Calculations on Cd₂Ca₂P₃ in C2/m with r2SCAN meta-GGA yield a mean atomic volume of 22.3 Å^3/atom.

With r2SCAN meta-GGA, we obtain for Mn₂BaP₂ in I4/mmm a theoretical density of 4.82 g/cm^3, an energy above the convex hull of competing phases of -225 meV per atom and a cohesive energy of 4.10 eV atom⁻¹.

With r2SCAN meta-GGA, we obtain for Na₂SnS₂O₈ in R3̄m a magnetization M of 0.00 μ_B/atom.

Calculations on antiperovskite AlSc₃N with r2SCAN+rVV10 yield a mean atomic volume of 17.0 Å^3/atom.

With r2SCAN+U, we obtain for Sr2PbV2O8 in R3m a computed energy gap of 3.89 eV.

Calculations on ZnMg₂SeS₂ (110) in Cmc2₁ with the study of adsorption in HSE06 (starting from r2SCAN's structures) yield a HSE06 ΔE_ads(H) of 2.10 eV.

Calculations on Sb₂TeS₆ in C2/m with r2SCAN+D4 yield a theoretical density of 4.36 g/cm^3, an energy above the convex hull of competing phases of 118 meV per atom and a density of states at the Fermi energy of 0.51 per eV per atom.

Calculations on RuCdIn2 in P42/mnm with r2SCAN+rVV10 yield a computed energy gap of 0.00 eV.

With r2SCAN meta-GGA, we obtain for Ga₂InNi₃ (101̄1) in P6/mmm (nonmagnetic calculation) a surface energy σ of 1.65 J m⁻².

Calculations on HfP (101̄0) in P6̄m2 with r2SCAN+rVV10 yield a surface energy σ of 2.09 J m⁻².

Calculations on Zn₂MnU in P2₁/m with r2SCAN meta-GGA yield a mean atomic volume of 16.2 Å^3/atom.

Calculations on Zr₃CrS₈ in R3̄m with r2SCAN+rVV10 yield a ΔH_f of -1.47 eV atom⁻¹.

Calculations on MnGeTe₃ in R3̄ with r2SCAN+rVV10 yield a computed energy gap of 0.00 eV.

Calculations on In₂Ca₃O₆ in Pbam with r2SCAN meta-GGA yield a G-modulus of 54 GPa and a Young's modulus of elasticity of 139 GPa.

With r2SCAN meta-GGA, we obtain for Al₂MgSiN₄ in Pc a magnetization M of 0.00 μ_B/atom.

Calculations on TiS₂ in R3̄m with QSGW yield a QSGW direct band gap of 1.05 eV.

With r2SCAN meta-GGA, we obtain for Al₃Co₇ (010) in C2/m a vacuum work function of 4.84 eV.

With r2SCAN+rVV10, we obtain for PbCd2Cl6 in P-31m a G-modulus of 12 GPa and a Young's modulus of elasticity of 32 GPa.

With r2SCAN meta-GGA, we obtain for Mg₂ThSi₂ in P4/mmm a ΔH_f of -0.45 eV atom⁻¹.

Calculations on the (113) surface of PrHfPd6 in P4/mmm with r2SCAN meta-GGA yield a surface energy σ of 1.65 J m⁻².

Calculations on Cd2Zn2Te3Se in C2 with r2SCAN meta-GGA yield a computed energy gap of 1.30 eV.

Calculations on BaSrMgSi2O7 in P21 with r2SCAN meta-GGA yield a ΔH_f of -3.23 eV atom⁻¹.

Calculations on NiCd₄Ag₇Ge₄S₁₆ in P1 with r2SCANh yield a computed energy gap of 1.08 eV.

Calculations on Hg4CdS5 in P3m1 with r2SCAN+rVV10 yield a ΔH_f of -0.31 eV atom⁻¹.

With DD-r2SCANH with spin-orbit coupling, we obtain for thortveitite-type In₂Si₂O₇ a smallest vertical gap relative to the band gap E_g, both from DD-r2SCANH of 0.12 eV.

With r2SCAN meta-GGA, we obtain for CoFe₆Ge (011̄5) in R3m a surface energy σ of 2.24 J m⁻².

With PBE0, we obtain for BaK₂Br₆ in P1̄ an electronic band gap at the PBE0 level of 3.74 eV.

Calculations on Sn₁₅Zn₁₆IrAs₂₄N₈ in P1 with r2SCAN meta-GGA yield a G-modulus of 38 GPa and a Young's modulus of elasticity of 99 GPa.

With r2SCAN meta-GGA, we obtain for AlY₂H₂ (101) in I4/mmm a surface energy σ of 1.27 J m⁻².

With r2SCAN+U, we obtain for Fe₄DyBaO₇ in P1 (remark: 4f moments left out; the magnetic order is undecided) a maximum on-site magnetic moment of 3.72 Bohr magnetons, a saturation magnetisation μ_0M_s of 0.06 T and an energetic preference for ferromagnetism over the lowest-lying alternative ordering of -57 meV per magnetic atom.

Calculations on BiLa₂Te in I4₁/amd (temperature: 1200) with PET-MAD yield a thermal expansion anisotropy (α_max − α_min along the cell axes) from 300 K to 1200 K in MD with a universal potential of 0.4 10⁻⁶/K.

Calculations on CuPSe in Pnma with DFT (PBEsol) yield a ΔH_f of -0.14 eV atom⁻¹.